triclinic Sr₂CoIrO₆ (P1̄) by r²SCAN+U => E_f -2.03 eV/atom
Na3OCl (Pm-3m), electrons by r²SCAN + SOC => maximum power factor per unit relaxation time (PF/τ) at 300 K 2.6 ×10¹⁰ W/(m K² s), maximum power factor per unit relaxation time (PF/τ) at 600 K 7.1 ×10¹⁰ W/(m K² s), maximum power factor per unit relaxation time (PF/τ) at 900 K 13 ×10¹⁰ W/(m K² s)
monoclinic Sr₂Ag(PO₄)₂ (C2/m), at 300 K by DFT-r2SCAN => third- to second-order force ratio F3/F2 in percent at classical thermal displacements 15, four-phonon share of heat-carrying phonon scattering in per cent 15, tunnelling contribution as a percentage of thermal conductivity 12
monoclinic Ba₂CaIn₂P₄ (C2/m) by r²SCAN+rVV10 and r²SCAN => Fröhlich coupling constant α for electrons 0.862, polaron binding energy E_pol (electron) 25 meV, electron polaron mass 0.38 m0, average LO phonon energy 28 meV
monoclinic Cd₂Si₂As₃P (C2), at 600 K by DFT-r2SCAN => wavenumber below which modes carry 50% of the heat in a polycrystal with 100 nm grains 42 cm⁻¹, wavenumber below which modes carry 90% of the heat in a polycrystal with 100 nm grains 140 cm⁻¹
orthorhombic La₂Hf₂O₇ (Cmc2₁), holes in the valence band by HSE06 + SOC (remark: The holes are so heavy that they may hop rather than move in bands, which the calculation assumes) => 300 K Seebeck coefficient when doped to 1e+18 carriers per cubic centimeter 706 μV K⁻¹, 300 K Seebeck coefficient when doped to 1e+19 carriers per cubic centimeter 508 μV K⁻¹, 300 K Seebeck coefficient when doped to 1e+20 carriers per cubic centimeter 314 μV K⁻¹, 300 K Seebeck coefficient when doped to 1e+21 carriers per cubic centimeter 150 μV K⁻¹
FeB-type YPt by DFT-r2SCAN => Y root mean square displacement (1D RMSD) at 298 K 0.084 Å, Pt root mean square displacement (1D RMSD) at 298 K 0.089 Å
SbSeS5 (P1) by r²SCAN+rVV10 and r²SCAN => vibrational frequency with the highest IR intensity 289 cm⁻¹, intensity of the strongest IR band 104 km/mol, infrared intensity sum 643 km/mol, highest LO frequency of the IR-active modes 492 cm⁻¹
monoclinic PdAuTeO₆ (C2/c) by DFT-r2SCAN => first moment of the normalized palladium partial phonon density of states 262 cm⁻¹, first moment of the normalized gold partial phonon density of states 114 cm⁻¹, first moment of the normalized tellurium partial phonon density of states 235 cm⁻¹, first moment of the normalized oxygen partial phonon density of states 448 cm⁻¹
hexagonal K₂S₂ (P6̄2m) by r²SCAN+rVV10 and r²SCAN (remark: signs depend on the cell's orientation) => piezoelectric stress constant (e11) -0.05 C m⁻²
rhombohedral Ba₂MgC₆O₆N₆ (R3̄) by DFT-r2SCAN => electronic contribution to the dielectric constant 3.31, ionic permittivity 4.79, optical refractive index 1.82, optical anisotropy Δn 0.306, below-gap reflectance 0.084, electronic dipole polarizability 24.8 Å³ per formula unit
Y2CS (R-3m) by DFT-r2SCAN => first moment of the normalized yttrium partial phonon density of states 165 cm⁻¹, first moment of the normalized carbon partial phonon density of states 407 cm⁻¹, first moment of the normalized sulfur partial phonon density of states 246 cm⁻¹
LuY15O24 (C2), at 600 K by DFT-r2SCAN => third- to second-order force ratio F3/F2 in percent at classical thermal displacements 20, four-phonon share of heat-carrying phonon scattering in per cent 4, tunnelling contribution as a percentage of thermal conductivity 16
orthorhombic InS (Pnnm) by DFT-r2SCAN => In root mean square displacement (1D RMSD) at 0 K 0.043 Å, S root mean square displacement (1D RMSD) at 0 K 0.053 Å
hexagonal CdS (P6₃mc) by r²SCAN+rVV10 and r²SCAN => square of the largest thickness-shear coupling factor k 5.0 %, largest thin-film piezoelectric coefficient e31,f 0.43 C m⁻², largest energy harvesting figure of merit e31,f²/ε 2.3 GPa
tetragonal CsTiF₄ (P4/nmm), at 300 K by r²SCAN+U => median mean free path of heat-carrying phonons 1.6 nm, median group speed of heat-conducting phonon modes 2.3 km s⁻¹, κ-weighted median phonon relaxation time 0.48 ps